DFT results

| formula | symmetry | theory | isotropic aggregate V<sub>S</sub> [km s⁻¹] | elastic-constant Debye temperature T<sub>D</sub> [K] |
|---|---|---|---|---|
| MgCd2ZnO4 | Pm | RPBE | 2.283 | 312.5 |